Q: What does r2SCAN on HSE06 geometries give for La on Hf's site next to Ta on Hf's site in HfZrO4 [Pc] (polar orthorhombic phase, Hf and Zr in alternate (001) planes, charge -1, spin 1/2, about C1 symmetry, nucleus: O with 1 Hf at 2.12 Å, 2 Zr at 2.15 to 2.23 Å and 1 Ta at 2.23 Å, 2.23 Å from the atom with the most spin) (remark: in a test radical the isotropic part was over 25% off the all-electron value)?
A: The isotropic ¹⁷O hyperfine constant A_iso is -2.96 MHz and the ¹⁷O anisotropic hfi parameter (A∥ − a)/2 is -3.12 MHz.

Task: estimate the DD-PBE0 on HSE06 geometries result for a defect pair of a substitutional lanthanum impurity at the aluminum site and a substitutional carbon impurity at the oxygen site in α-aluminum(III) oxide [R-3c] (charge -1, spin 1/2, about C1 symmetry, nucleus: O with 4 Al at 1.85 to 1.95 Å, 2.67 Å from the atom with the most spin).
Answer: isotropic ¹⁷O hyperfine constant A_iso -21.0 MHz, ¹⁷O anisotropic hfi parameter (A∥ − a)/2 -3.57 MHz, ¹⁷O NQCC 2.09 MHz and atomic spin population (Voronoi partitioning) 0.025 electrons

Task: estimate the r2SCAN on HSE06 geometries result for Y on Zr's site next to interstitial H in monoclinic ZrO2 [P21/c] (charge -1, spin 1/2, about C1 symmetry, nucleus: O with 4 Zr at 2.15 to 2.26 Å, 3.87 Å from the atom with the most spin) (remark: this charge is never the stable one; in a test radical the isotropic part was over 25% off the all-electron value).
Answer: isotropic ¹⁷O hyperfine constant A_iso -2.89 MHz and ¹⁷O anisotropic hfi parameter (A∥ − a)/2 -2.83 MHz

Task: estimate the DD-PBE0 on HSE06 geometries result for a defect pair of a substitutional silicon impurity at the germanium site and a substitutional gallium impurity at the germanium site in rutile germanium(IV) oxide (charge +1, spin 1, about Cs symmetry, nucleus: O with 2 Ge at 1.98 to 2.01 Å and 1 Ga at 2.10 Å, with the most spin).
Answer: isotropic ¹⁷O hyperfine constant A_iso -27.7 MHz, ¹⁷O anisotropic hfi parameter (A∥ − a)/2 -64.3 MHz, ¹⁷O NQCC -12.1 MHz and atomic spin population (Voronoi partitioning) 0.848 electrons

Task: estimate the DD-PBE0 on HSE06 geometries result for a substitutional yttrium impurity at the hafnium site in ferroelectric orthorhombic hafnium(IV) oxide (charge +1, spin 1, about C1 symmetry, nucleus: O with 3 Hf at 2.06 to 2.30 Å and 1 O at 2.32 Å, 2.81 Å from the atom with the most spin) (remark: a lower, rearranged state exists; the defect's images may have set the spin's place; the electron may be partly the host's own).
Answer: isotropic ¹⁷O hyperfine constant A_iso -21.1 MHz, ¹⁷O anisotropic hfi parameter (A∥ − a)/2 -29.4 MHz, ¹⁷O NQCC -6.10 MHz and atomic spin population (Voronoi partitioning) 0.364 electrons

Q: What does r2SCAN on HSE06 geometries give for a defect pair of a substitutional zirconium impurity at the silicon site and a substitutional hafnium impurity at the silicon site in low quartz (silicon(IV) oxide) (charge +1, spin 1/2, about C1 symmetry, nucleus: O with 1 Hf at 2.08 Å and 1 Zr at 2.19 Å, with the most spin) (remark: in a test radical the isotropic part was over 25% off the all-electron value)?
A: The isotropic ¹⁷O hyperfine constant A_iso is -90.6 MHz and the ¹⁷O anisotropic hfi parameter (A∥ − a)/2 is -122 MHz.

Task: estimate the DFT-HSE06 result for a substitutional vanadium impurity at the gallium site in beta-gallium sesquioxide [C2/m] (charge +1, spin 1/2, on the Ga site with 6 O at a mean 2.00 Å, about Cs symmetry, nucleus: O with 1 V at 1.87 Å and 2 Ga at 1.89 Å, 1.87 Å from the atom with the most spin).
Answer: isotropic ¹⁷O hyperfine constant A_iso 6.10 MHz, ¹⁷O anisotropic hfi parameter (A∥ − a)/2 1.67 MHz, ¹⁷O NQCC 4.83 MHz, quadrupole asymmetry parameter 0.01, atomic spin population (Voronoi partitioning) -0.022 electrons and site-projected net spin of s character (PAW sphere) -0.001 electrons

Q: What does PBEsol on HSE06 geometries give for a defect pair of a magnesium-site vacancy and a substitutional scandium impurity at the magnesium site in B1 magnesium monoxide (charge +2, spin 3/2, about C2v symmetry, nucleus: O with 5 Mg at 2.09 to 2.20 Å, 2.97 Å from the atom with the most spin, mean of 2 alike)?
A: The isotropic ¹⁷O hyperfine constant A_iso is -7.58 MHz, the ¹⁷O anisotropic hfi parameter (A∥ − a)/2 is -16.2 MHz, the ¹⁷O NQCC is -5.38 MHz and the atomic spin population (Voronoi partitioning) is 0.426 electrons.

Task: estimate the PBEsol on HSE06 geometries result for Ir on Ti's site in tetragonal SrTiO3 [I4/mcm] (charge +1, spin 1, about C1 symmetry, nucleus: O with 1 Ir at 1.88 Å, 1 Ti at 2.13 Å and 2 Sr at 2.68 to 2.69 Å, 1.88 Å from the atom with the most spin) (remark: some of the distortion may be the host's own).
Answer: isotropic ¹⁷O hyperfine constant A_iso -3.88 MHz, ¹⁷O anisotropic hfi parameter (A∥ − a)/2 10.7 MHz, ¹⁷O NQCC -3.52 MHz and atomic spin population (Voronoi partitioning) 0.281 electrons

Task: estimate the DD-PBE0 on HSE06 geometries result for a substitutional cobalt impurity at the indium site in bixbyite diindium trioxide (charge -1, spin 3/2, on the In site with 6 O at a mean 2.19 Å, about C2 symmetry, nucleus: O with 1 Co at 2.09 Å and 3 In at 2.16 to 2.19 Å, 2.09 Å from the atom with the most spin, mean of 2 alike).
Answer: isotropic ¹⁷O hyperfine constant A_iso -12.8 MHz, ¹⁷O anisotropic hfi parameter (A∥ − a)/2 -2.08 MHz, ¹⁷O NQCC 1.34 MHz and atomic spin population (Voronoi partitioning) 0.039 electrons

Q: What does DD-PBE0 on HSE06 geometries give for a defect pair of a substitutional yttrium impurity at the titanium site and a substitutional yttrium impurity at the titanium site in anatase titanium(IV) oxide [I4₁/amd] (charge -1, spin 1/2, about C1 symmetry, nucleus: O with 3 Ti at 1.91 to 2.01 Å, 2.59 Å from the atom with the most spin)?
A: The isotropic ¹⁷O hyperfine constant A_iso is -12.9 MHz, the ¹⁷O anisotropic hfi parameter (A∥ − a)/2 is -9.67 MHz, the ¹⁷O NQCC is 1.24 MHz and the atomic spin population (Voronoi partitioning) is 0.056 electrons.

Q: What does DD-PBE0 on HSE06 geometries give for Pd on Sn's site in rutile SnO2 [P42/mnm] (charge -1, spin 1/2, about C2h symmetry, nucleus: O with 2 Sn at 1.99 to 2.00 Å and 1 Pd at 2.19 Å, 2.19 Å from the atom with the most spin, mean of 2 alike)?
A: The isotropic ¹⁷O hyperfine constant A_iso is -95.7 MHz, the ¹⁷O anisotropic hfi parameter (A∥ − a)/2 is -19.9 MHz, the ¹⁷O NQCC is 6.65 MHz and the atomic spin population (Voronoi partitioning) is 0.124 electrons.